DFT results

crystal	system	functional	remark	quadrupole coupling C_Q of ¹⁷O [MHz]
non-crystalline In-Ga oxide of metal composition In:Ga = 1:1	O atom (bonded to 2 In and 1 Ga; 3.42 Å from the defect) at an O vacancy (charge 0; the missing O was bonded to 3 In and 1 Ga; nearest metals In at 1.6 Å, In at 2.0 Å, Ga at 2.4 Å, In at 2.4 Å and In at 3.7 Å)	HSE06 on r2SCAN geometries	such values missed their lab check; a learned potential made the glass	2.69